Hf4CN2 (No. 139)
functional: r2SCAN
DOS within ~0.2 eV of E_F: 0.440 states/eV per atom